Calculated properties

Crystal; Space group; System; Theory; Result
rhombohedral RbSbTe2; #166; -; r2SCAN, of the electrons alone, at long wavelengths; "n_max − n_min 1.362; index of refraction (n) 3.391"
tetragonal BiTe2; #129; spin-unpolarized; r²SCAN; "density 8.06 g/cm³; energy of cohesion 2.32 eV atom⁻¹; density of states at the Fermi level 0.561 per eV per atom"
Ac4PbBi3; R-3m; -; r2SCAN+rVV10; theoretical Eg 0.00 eV
tetragonal LuCoGa5; #123; -; r²SCAN; "solar-weighted absorptance of a planar surface 42 %; −ε1/ε2 at 633 nm 0.00; reflectivity at 633 nm 51 %; visible light transmission (VLT) at 10 nm film thickness 17 %"